When Al1 Ga1 N5 Sc3 [Imm2, no. 44] (+1.5% biaxial strain in the (010) plane) is calculated with DFT (r2SCAN) (remark: without LO-TO splitting), the highest phonon wavenumber at q = 0 (without LO–TO splitting) is 670 cm-1.

When KTiOSe [Pmm2] (-1.5% biaxial strain in the (100) plane) is calculated with DFT-PBE, the density of electronic states g(E) within roughly 0.2 eV on either side of the Fermi level is 0.451 states/eV per atom, the mean Fermi velocity ⟨vF⟩ is 1.808 10⁵ m/s, the spin polarization near the Fermi level is 96.32 % and the maximum atom-resolved spin moment is 0.808 μ_B.

We ran DFT-PBEsol on In3AlO6 [R32] and found that its effective mass of electrons is 0.20 m0.

We ran EAM (force field) on Al1 Co1 Ni1 [F-43m, no. 216] (-1.5% biaxial strain in the (001) plane) and found that its strain energy is 2.800 meV per atom and its mean in-plane stress σ∥ (positive = tensile) is -2.108 GPa.

We ran r2SCAN+rVV10 on Eu3 O4 Sr1 [Pm-3m, no. 221] (remark: doubtful) and found that its density of electronic states g(E) within roughly 0.2 eV on either side of the Fermi level is 0.439 states/eV per atom and its spin polarization near the Fermi level is 84.55 %.

We ran DFT-PBEsol on In1 N7 Sc5 Y1 [Cm, no. 8] (+2% biaxial strain in the (001) plane) and found that its lattice constant a is 10.88 Å, its b-axis lattice constant is 3.288 Å, its unit-cell edge length c is 9.550 Å, its density ρ is 5.145 g/cm^3, its nearest-neighbor distance averaged over all atoms is 2.226 Å and its shortest Y–X distance (X in the first shell) is 2.336 Å.

When Hf2MnNi [P4/mmm] is calculated with AM05, the calculated E_gap is 0.0 eV.

When TiAgAl2 [P4/mmm] (at 1.5 GPa) is calculated with EAM (force field) (remark: doubtful: it relaxed to a cell whose proportions differ from the given one's by over 8%; without LO-TO splitting), the highest phonon wavenumber at q = 0 (without LO–TO splitting) is 284 cm-1.

We ran DFT (r2SCAN) on Y3CF5 [P-62m] and found that its V/N is 14 A^3/atom.

When Al2 As2 In2 P1 Sb1 [P1, no. 1] (P1 order with 67% unlike pairs) is calculated with DFT-PBE, the effective mass of electrons is 0.05 m0.

We ran DFT-PBEsol on Al3 As1 Se3 [R3m, no. 160] and found that its density of electronic states g(E) within roughly 0.2 eV on either side of the Fermi level is 0.493 states/eV per atom.

When Sn1 Te4 V1 [P2/m, no. 10] is calculated with PBE+D3(BJ), the density ρ is 6.832 g/cm^3, the nearest-neighbor distance averaged over all atoms is 2.734 Å, the lattice constant a is 6.023 Å, the b-axis lattice constant is 3.743 Å, the unit-cell edge length c is 7.360 Å and the β (conventional cell) is 95.05 °.